First-principles data

Formula & Space group & System & Functional & Remark & Result \\
\hline
TcF$_{6}$ & R$\bar{3}$, no. 148 & - & PBEsol+DMFT & - & maximum long-time d-shell magnetic moment in the paramagnetic phase 0.868 Bohr magnetons; largest instantaneous d-shell magnetic moment 1.648 Bohr magnetons \\
CSe2 & P42/mnm & - & PBEsol+D3 & - & average volume per atom 27.8 Å3/atom \\
Ni$_{4}$AgPtFe$_{2}$ & P4/mmm, no. 123 & - & HSE & - & electronic density of states near the Fermi level (within about 0.2 eV) 0.222 states/eV per atom; degree of spin polarisation around E$_{F}$ -10.66 %; largest local spin magnetic moment μ$_{spin}$ 3.622 Bohr magnetons \\
CoMn$_{2}$S$_{2}$O$_{4}$ & Cm, no. 8 & uniaxial strain ε = +1.6% along [010] & MS-B86bl & - & electronic density of states near the Fermi level (within about 0.2 eV) 0.270 states/eV per atom; degree of spin polarisation around E$_{F}$ -14.56 %; largest local spin magnetic moment μ$_{spin}$ 2.894 Bohr magnetons \\
SnIrMnHf & F$\bar{4}$3m, no. 216 & - & MACE-MPA-0 (machine-learned potential) & - & softest optical mode frequency at q = 0 (negative if unstable) 126.7 cm^-1 \\
Co4EuP3 & P4/mmm & -1% (001) biaxial strain & HSE & - & average volume per atom 13.4 Å3/atom \\
KAsO$_{3}$ & Immm, no. 71 & - & HSE & - & theoretical min. direct gap 5.192 eV \\
Co6Mg3Al2Si & Immm & at 3 GPa & HSE & - & average volume per atom 11.4 Å3/atom \\
BaLaSn2O6 & P4/mmm & - & PET-OMat-S (machine-learned potential) & - & elastic constant C$_{44}$ 55.65 GPa; ν (Hill average) 0.284; v$_{L}$ (polycrystal) 5.691 km s⁻¹; shear sound speed (polycrystalline) 3.123 km s⁻¹; θ$_{D}$ from elastic constants 419.6 K \\
AlPd$_{6}$Sb & Cmmm, no. 65 & - & HSE & - & theoretical band gap E$_{g}$ 0.00 eV \\
C$_{18}$H$_{14}$O$_{2}$Se$_{2}$ & P$\bar{1}$, no. 2 & - & HSE06+D3(BJ) & doubtful & CBM effective mass 1.16 mₑ \\
CH$_{7}$Ga$_{3}$O & P$\bar{1}$, no. 2 & biaxially strained by -1.2% in the (010) plane & r²SCAN0 & - & theoretical band gap E$_{g}$ 4.56 eV \\